When N in place of O at the 180° domain wall on (010) in polar orthorhombic (Pca21) HfO2 (with the tetragonal pattern reversed and the polar layers in register, which is locally Pbca, at -2% biaxial strain across the polar axis, charge -1, defect at (0.25, 0.75, 0.25) of the non-polar parent's cell, 3-fold O site, one defect per 52 Å² of wall) is calculated with PBEsol on r²SCAN+rVV10 geometries (remark: not checked against measurements; uncorrected for its images' field, which can attract the wall), the E$_{bind}$ (defect–wall, positive when attractive) is 0.034 eV and the absolute energy difference between the two domains is 0.001 eV.

When Y dopant on the Hf site at the 180° (010) domain wall in orthorhombic Pca2_1 Hf$_{0.5}$Zr$_{0.5}$O$_2$ (with the tetragonal pattern kept and the polar layers in register, cations ordered in planes that alternate along c, at -1% biaxial strain across the polar axis, charge -1, defect at (0, 0, 0) of the non-polar parent's cell, one defect per 53 Å² of wall) is calculated with r²SCAN on r²SCAN+rVV10 geometries (remark: not checked against measurements; the wall slides freely from some places; the wall is held partway through a step, so it depends on the defects' spacing; uncorrected for its images' field, which can attract the wall), the E$_{bind}$ (defect–wall, positive when attractive) is 0.175 eV.